Si0.5Ge0.5(100) fully covered by OH–Si–Ge–H dimers, with the adsorbates on alternating sides of the row, etch step (*Ge)2(*GeH)Si(OH) + HF(g) → (*Ge)2(*GeH)SiF + H2O(g) (HF replacing OH), attack on the 1.66 Å bond of the Si with pre-reaction bonds to O (1.66 Å) and Ge (2.39, 2.39, 2.46 Å), in a cell of 1.22 nm²
functional: rev-vdW-DF2//r2SCAN+rVV10
remark: not checked against measurements; one random arrangement of the alloy
E_ads = E(surface + reactant) − E(surface) − E(reactant): -0.66 eV
energy of the separated products relative to the separated reactants: -0.39 eV
reaction energy ΔE_r (free reactants to adsorbed products, desorption excluded): -0.82 eV
desorption energy of the gas-phase product: 0.43 eV

the gas-phase dissociative ionization e⁻ + SnH2(OH)2 → SnH2(OH) + OH⁺ + 2 e⁻
functional: PBE0-D3(BJ)//ωB97X-D3(BJ)
remark: not checked against measurements
reaction threshold energy from thermochemistry at 0 K: 16.75 eV

clean Si(001)-(2×1) surface with Ge as the topmost atomic layer, reaction S (adatom) + Ge (top layer) → S (top layer) + Ge (adatom) (an adatom's exchange into the top layer), lateral cell area of 2.36 nm²
functional: rev-vdW-DF2//r2SCAN+rVV10
remark: not checked against measurements; a spin crossing wasn't calculated; its electronic state is in doubt
E_act: 0.74 eV
barrier for the reverse reaction: 1.41 eV

Al0.25Ga0.75N capped with SiO2 on its polar surfaces, Si atom (bonded to 4 O at 1.60 to 1.63 Å; 6.0 Å into the amorphous SiO2 from the interface at the N face (000-1) of Al0.25Ga0.75N) in a stack
functional: HSE
remark: one small model of the interface
net charge on Si from ground-state IAO population analysis: 1.85 e

clean (110) surface of molybdenum, GaCl3 adsorbed on a full inhibitor layer of aniline (bound by aniline → C6H6N* + ½ H2; 2.6 per nm²), 10 Pa gas pressure, 1.54 nm² cell
functional: transition-state theory on optB88-vdW//r2SCAN+rVV10
remark: not checked against measurements; with estimated vibrations
log10 of the equilibrium fractional coverage by the intact molecule at 250 °C, ignoring reactions: -0.2

a free-standing (100) film of 6 cation layers cut from cubic (fluorite, Fm-3m) CeO2, with 1 H2O taken up on each face per 29 Å² cell
functional: r2SCAN on r2SCAN+rVV10 geometries
remark: not checked against measurements; sensitive to the arrangement of H
absolute difference in E_vac between the top and bottom surfaces: 0.00 eV

reaction P2* → 2 P* on Si-terminated C54-TiSi2(111)
functional: rev-vdW-DF2
remark: this method missed its lab check
reaction barrier measured from the adsorbed reactant: 0.39 eV

F-doped silicon oxide (SiOF) with 7 at.% F (amorphous Si36F8O68 model), reaction Si-F + HF → Si-F + HF of one molecule with one Si-F bond, at one 1.58 Å bond picked for a low transition state, with the attacked Si bonded to F at 1.58, O at 1.60, O at 1.61 and O at 1.61 Å, and the leaving F to Si at 1.58 Å, the 1st of 2 such
functional: r2SCAN+rVV10
remark: not checked against measurements; the glass is a bond-switching model
reactant complex energy with respect to the isolated molecule and the empty glass: -0.48 eV

hydroxylated m-HfO2(-111) with terminal and bridging OH coverages of 2.3 and 2.3 nm⁻², Cl atom (bonded to Ta; Cl-Ta 2.33 Å) of intact adsorbed TaCl5, at a coverage of 0.76/nm²
functional: r2SCAN ΔSCF on r2SCAN+rVV10 geometries
remark: not checked against measurements; a bond of the surface opens
Cl 2p3/2 core-electron binding energy shift (ΔCEBE) from Cl attached to Ta by a bond of 2.27 Å in gaseous TaCl5: -2.63 eV
initial-state part of the Cl 2p3/2 shift (relative to Cl bonded to Ta in gaseous TaCl5, 2.27 Å from its heavy neighbour): -1.56 eV
final-state (screening) part of the Cl 2p3/2 shift (relative to Cl bonded to Ta in gaseous TaCl5, 2.27 Å from its heavy neighbour): -1.07 eV

electron-impact cracking of TaF2(NH2) gas to TaF(NH2)⁺ + F + 2e⁻
functional: ωB97M-V//ωB97X-D3(BJ)
remark: not checked against measurements; a ground state's spin is unsure
reaction threshold energy from thermochemistry at 0 K: 13.85 eV

amorphous Ga-Zn-O with Ga:Zn = 1:5, Zn atom (bonded to 3 O; 3.43 Å from the defect) at interstitial H (charge -1; as H on metal; nearest metals Zn at 1.7 Å, Zn at 1.8 Å, Zn at 2.6 Å, Zn at 3.3 Å and Zn at 3.3 Å)
functional: r²SCAN
remark: such values missed their lab check; a learned potential made the glass; usually not the lowest form at this charge
⁶⁷Zn quadrupole coupling constant (C_Q): 58.9 MHz
η_Q: 0.31

the reaction SiClF3* → SiClF2* + F* on Si-terminated tetragonal WSi2(112)
functional: r2SCAN+rVV10//rev-vdW-DF2
remark: the same calculation in rev-vdW-DF2 missed its lab check
reaction barrier measured from the adsorbed reactant: 0.85 eV
transition-state energy relative to the gas-phase reactant: 0.54 eV

wurtzite GaN (space group P63mc), Si on N's site, net spin 0 μB at charge +3 and 1 μB at charge +2
functional: HISS + one-dimensional multiphonon theory with HSE06 coupling
remark: it has rearranged away from the named sites; one charge is never the lowest (negative U); the same atoms are lower as another defect; from an extrapolated curve; other routes probably dominate; such values missed their lab check badly, and real capture can be far faster
direct multiphonon electron capture cross-section at 300 K, charge state +3: 2.1e-24 cm²

interstitial Ru in a-SiCN:H with 21 at.% H, q = 0, cell-to-cell mean
functional: PBEsol on r2SCAN geometries
remark: not checked against measurements; the glass is a bond-switching model; an electronic state is unsure; the guest binds to a flaw of the glass in some cells; a lower path may be missing
E_m for migration 10 Å away from the lowest-energy site: 5.41 eV

non-crystalline In–Ga–Zn oxide with [In]:[Ga]:[Zn] = 1:3:6, Zn atom (with a share of the trapped electrons; neighbours O at 1.96, 1.98 and 2.03 Å; nearest metal Ga at 2.52 Å; 1.53 Å from the defect) at an O vacancy (charge 0; the missing O was bonded to 1 Ga and 3 Zn; nearest metals Zn at 1.5 Å, Ga at 1.5 Å, Zn at 2.0 Å, Zn at 2.3 Å and Zn at 3.4 Å)
functional: r2SCAN ΔSCF
remark: not checked against measurements; a learned potential made the glass
Zn 2p core-level binding energy shift relative to the Zn average in the defect-free film: -0.08 eV

the aqueous cleavage of the Ge-Ge bond of GeH2F-GeH3 (a cluster model of germanium) by OH⁻, 3 further explicit waters, etchant at 1 mol/L, associative path
functional: ωB97M-V/SMD//B3LYP-D4
remark: this method missed its lab check
ΔE_elec of the reactant complex vs. separated reactants: -27.0 kJ/mol
electronic energy of the first intermediate (adduct) relative to the separated reactants: -77.0 kJ/mol
ΔE_el(separated reactants → IM2, bond broken and new group on the central atom): -5.5 kJ/mol
electronic energy of the third transition state (hydrogen transfer) with respect to the separated reactants: 31.3 kJ/mol
electronic energy change from the isolated reactants to the product complex: -73.7 kJ/mol

hydrogen–scandium neutral-atom pair in isolation, lowest-lying electronic state obtained
functional: scalar-relativistic r2SCAN
energy of the next electron configuration found above the lowest at 0.25 Å separation: 0.09 eV
energy of the next electron configuration found above the lowest at 0.3 Å separation: 0.04 eV
energy of the next electron configuration found above the lowest at 0.35 Å separation: 0.01 eV
energy of the next electron configuration found above the lowest at 0.4 Å separation: 0.04 eV
energy of the next electron configuration found above the lowest at 0.45 Å separation: 0.12 eV
energy of the next electron configuration found above the lowest at 0.5 Å separation: 0.25 eV

pristine (100) surface of TiN, reaction [C6H18NSi2]* + MoO2Cl2 → Cl* + [C6H18NSi2]MoO2Cl* at a full inhibitor layer of hexamethyldisilazane (bound by SiMe3(NHSiMe3) → Si2C6H18N* + ½ H2; 1.7 per nm²), 10 Pa gas pressure, 1.78 nm² cell
functional: transition-state theory on r2SCAN+rVV10
remark: not checked against measurements; a lower path may exist; from a constrained structure, not a true saddle; in the adsorbed product the ligand only bridges to the surface; its electronic state is in doubt; the top may be a constrained point on the way into the layer; with estimated vibrations
log10 of the net rate per site in s⁻¹ at 250 °C, ignoring competing reactions: -17.3
log10 of the net rate per site in s⁻¹ at 400 °C, ignoring competing reactions: -10.5
log10 of the net rate per site in s⁻¹ at 550 °C, ignoring competing reactions: -6.1

gas-phase dissociative electron attachment e⁻ + ReO2Me → ReO2 + CH3⁻
functional: B2GP-PLYP-D3(BJ)//ωB97X-D3(BJ)
remark: not checked against measurements
reaction threshold energy from thermochemistry at 0 K: 3.57 eV

gas-phase reaction MoCl5 + Si(OH)(OSiH3)3 → Mo(OSi(OSiH3)3)Cl4 + HCl, second reactant: a molecular model of a lone silanol; surface modeled: silica
functional: transition-state theory with Eckart tunneling on PW6B95-D3(BJ)//ωB97X-D3(BJ)
remark: not checked against measurements
log10 rate constant (cm3 molecule-1 s-1, 100 °C, high-P limit): -16.5
log10 rate constant (cm3 molecule-1 s-1, 200 °C, high-P limit): -16.7
log10 rate constant (cm3 molecule-1 s-1, 300 °C, high-P limit): -16.7
log10 rate constant (cm3 molecule-1 s-1, 400 °C, high-P limit): -16.7

a free-standing (100) film of 6 cation layers cut from antipolar orthorhombic (Pbca) Hf0.5Zr0.5O2, indexed on a 10.0 × 5.2 × 5.1 Å cell, Hf and Zr in alternate planes, 2×1 cell, bare
functional: r2SCAN+rVV10
remark: the same calculation in HSE06 missed its lab check; the k-mesh can miss a band edge
ionization energy (IE) from the bulk VBM to the mean vacuum level of the two faces: 8.51 eV

amorphous TiO2 with 4.1 OH per nm², reaction O-H* + Ru(acac)3 → O-Ru(acac)2* + Hacac (Ru(acac)3 = tris(acetylacetonato)ruthenium), 1.46 nm² cell
functional: r2SCAN+rVV10
remark: one patch of a glass that a learned potential made; the saddle covers only part of the step
d_TS(H–O) of the bond formed in the reaction: 1.79 Å
d_TS(Ru–O) of the bond formed in the reaction: 2.59 Å
O–H separation at the saddle point for the bond that breaks: 0.97 Å
shorter of the two scissile ruthenium–oxygen bond distances at the transition state: 2.10 Å
longer of the two scissile Ru–O bond lengths in the TS geometry: 2.29 Å
lower bound on the imaginary frequency of the transition state: 88 cm-1

α-quartz silica, N interstitial defect, charge 0, spin 1/2, about C1 symmetry, nucleus: Si with 3 O at 1.60 to 1.61 Å and 1 N at 1.74 Å, 2.41 Å from the atom with the most spin
functional: DD-PBE0 on HSE06 geometries
remark: the isotropic part lacks core polarization
A_iso(²⁹Si): 18.4 MHz
axial spin-dipolar term b of the ²⁹Si A-tensor (A∥ = a_iso + 2b): 0.92 MHz

W (space group Im-3m), Al migration by the vacancy mechanism, on W's site, paired with a vacancy of W
functional: r²SCAN
remark: this method missed its lab check on differences between solutes
activation energy for diffusion including vacancy formation, thermal equilibrium vacancies: 5.49 eV
diffusion activation energy at constant vacancy concentration: 1.88 eV

aqueous-phase reaction of F⁻ with Si(GeH3)F2-H (SiGe cluster model) that breaks the Si-H bond, explicit solvation by 3 further H2O, 1 mol dm⁻³ etchant, by an associative mechanism
functional: ωB97M-V/SMD//B3LYP-D4
remark: this method missed its lab check
free energy of activation ΔG_act (25 °C, max. rise from reactants or any prior minimum): 81.1 kJ/mol
log10 of the per-bond transition state theory rate in s⁻¹ at 25 °C in 1 M etchant: -1.4
decimal logarithm of the second-order Eyring rate coefficient per bond in dm³ mol⁻¹ s⁻¹ at 25 °C and infinite dilution: 0.8

gas-phase reaction Al(CH3CH(CH3)O)Cl2 → Al(CH3)Cl2 + CH3CHO
functional: PBE0-D3(BJ)
imaginary frequency of the transition state (magnitude): 296 cm-1
stretched C–C distance of the dissociating bond in the transition state: 2.279 Å
TS Al···O distance (bond cleavage): 1.821 Å
Al-C bond length in the transition state (forming bond): 2.046 Å

amorphous In-Zn-O with In:Zn = 5:1, In atom (bonded to 6 O at 2.04 to 2.49 Å), pristine structure from quench run 1
functional: r2SCAN with semicore states
remark: such values missed their lab check, which had only other elements; a learned potential made the glass
¹¹⁵In NMR quadrupolar coupling parameter C_Q: 247 MHz

gas-phase dissociative electron attachment e⁻ + Si(OEt)4 → Si(OEt)3 + OEt⁻
functional: B2GP-PLYP-D3(BJ)//ωB97X-D3(BJ)
remark: not checked against measurements
reaction threshold energy from thermochemistry at 0 K: 3.71 eV

non-crystalline Al2O3 with 7.2 surface OH groups per square nanometer, tetrakis(dimethylamido)hafnium adsorbed on a full inhibitor layer of acetic acid (bound by AcOH + OH* → C2H3O2* + H2O; 5.4 per nm²), 10 Pa gas pressure, 1.11 nm² cell
functional: transition-state theory on r2SCAN+rVV10
remark: not checked against measurements; one patch of a glass that a learned potential made; the reference layer relaxed to a lower form; the slab has a lower form; with estimated vibrations
log10 of the equilibrium fractional coverage by the intact molecule at 250 °C, ignoring reactions: -9.6

one Au atom on free-standing monolayer 1H-MoS2 with two neighbouring S vacancies in the upper face
functional: HSE06+rVV10 on r2SCAN+rVV10 geometries
remark: the same calculation in r2SCAN+rVV10 missed its lab check
E_ads at the most favorable site, referenced to the isolated atom, positive for binding: 3.34 eV
energy at the penetration transition state, referenced to the free atom: 1.83 eV
lowest-energy-site energy with respect to an adatom on the pristine monolayer: -2.54 eV
energy of the penetration transition state referenced to the adatom on the pristine sheet: 2.63 eV

reaction AsH2(CH=CH2)(g) + e⁻ → AsH2(g) + C2H3⁻(g)
functional: ωB97M-V//ωB97X-D3(BJ)
remark: not checked against measurements
reaction threshold energy from thermochemistry at 0 K: 2.32 eV

adsorbate-free Ge(100) with buckled Ge-Ge dimers in a p(2×2) arrangement, surface Ge atom (bonded to 3 Ge, and to Mo of the adsorbate; 0.5 Å below the adsorbate-free surface's top heavy atom) beside the adsorbed product of the step MoO2Cl2 → MoO2Cl* + Cl*, at a coverage of 0.78/nm²
functional: r2SCAN ΔSCF on r2SCAN+rVV10 geometries
remark: its lab check passed, but had no case like this; a 3p hole stands in for the 3d one; the product may have lower forms
Ge 3d5/2 core-electron binding energy (CEBE) from the adsorbate-free substrate's vacuum level on a scale anchored to one measured line: 33.80 eV
Ge 3d5/2 binding energy shift relative to the substrate peak: 0.00 eV
Ge 3d5/2 BE shift from the substrate line (initial-state part only): 0.09 eV
final-state relaxation term in BE(Ge 3d5/2) − BE(substrate Ge 3d5/2): -0.09 eV